DFT results

r2SCAN predicts that Ag2 Ga2 Sc1 Sr1 (P-3m1, trigonal) (+1.5% uniaxial strain parallel to [0001]) has a mean transverse strain of -0.162 %.

HSE06 gives tetragonal rutile SnO2 (+0.8% uniaxial strain parallel to [110]) a mean transverse strain of -0.102 %.

r2SCAN predicts that S1 Sb1 Sc1 (P4/nmm, tetragonal) (+3% uniaxial strain parallel to [001]) has a mean transverse strain of -0.409 %.

r2SCAN predicts that As4 Ca2 Ir3 (P4mm, tetragonal) (-0.75% uniaxial strain parallel to [001]) has a mean transverse strain of 0.200 %.

HSE06 gives Pt1 S7 Sn3 Te1 (R3m, rhombohedral) (+1% uniaxial strain parallel to [0001]) a mean transverse strain of -0.255 %.

HSE06 gives Cl1 Cs1 Ge1 O6 (P312, trigonal) (+1.6% uniaxial strain parallel to [11-20]) a mean transverse strain of -0.417 %.

r2SCAN gives Cr1 N1 (P6_3/mmc, hexagonal) (-2% uniaxial strain parallel to [1-100]) a mean transverse strain of 0.425 %.

HSE06 gives chalcopyrite CuAlSe2 (I-42d, tetragonal) (-0.5% uniaxial strain parallel to [001]) a mean transverse strain of 0.203 %.

rev-vdW-DF2 predicts that GeAs2Te4 (R-3m) (-2% uniaxial strain along [11-20]) has a mean transverse strain of 0.680 %.

r2SCAN gives D022 VPt3 (I4/mmm) (-1% uniaxial strain along [001]) a mean transverse strain of 0.342 %.

r2SCAN predicts that Li1 Ni5 P1 (P4/mmm, tetragonal) (+1.5% uniaxial strain parallel to [110]) has a mean transverse strain of -0.466 %.

r2SCAN+rVV10 gives V2MoSe6 (P-6m2) (-1% uniaxial strain along [11-20]) a mean transverse strain of 0.216 %.

HSE06 predicts that K2NiF4-type Ca2GeO4 (I4/mmm, tetragonal) (+1% uniaxial strain parallel to [110]) has a mean transverse strain of -0.213 %.

r2SCAN gives Cd1 Hg3 S2 Te2 (R3m, rhombohedral) (-1% uniaxial strain parallel to [1-100]) a mean transverse strain of 0.372 %.

r2SCAN+D3(BJ) gives nevskite (BiSe) (P-3m1, trigonal) (-0.75% uniaxial strain parallel to [1-100]) a mean transverse strain of 0.300 %.

r2SCAN gives Cr3 V5 (P4/mmm, tetragonal) (-1% uniaxial strain parallel to [110]) a mean transverse strain of 0.541 %.

HSE06 gives lithium niobite (LiNbO2) (+3% uniaxial strain parallel to [1-100]) a mean transverse strain of -0.515 %.

r2SCAN predicts that Fe4 Ru1 Ti5 (P4/mmm, tetragonal) (+0.8% uniaxial strain parallel to [110]) has a mean transverse strain of -0.223 %.

PBEsol predicts that C4 Co1 Fe1 Mn2 (I-4, tetragonal) (-3.6% uniaxial strain parallel to [001]) has a mean transverse strain of 1.453 %.

PBEsol gives β-Pu2O3 (+3.6% uniaxial strain parallel to [11-20]) a mean transverse strain of -1.410 %.

PBEsol gives CrRuFe2 (P4/mmm) (+0.8% uniaxial strain along [110]) (remark: doubtful) a mean transverse strain of -0.183 %.

r2SCAN gives 51R-SiC (R3m, rhombohedral) (+3.6% uniaxial strain parallel to [0001]) a mean transverse strain of -0.229 %.

PBEsol gives Np2 Rh2 Sn1 (P4/mbm, tetragonal) (+2% uniaxial strain parallel to [001]) a mean transverse strain of -0.814 %.

HSE06 gives tetragonal CaTiO3 (+0.75% uniaxial strain parallel to [110]) a mean transverse strain of -0.148 %.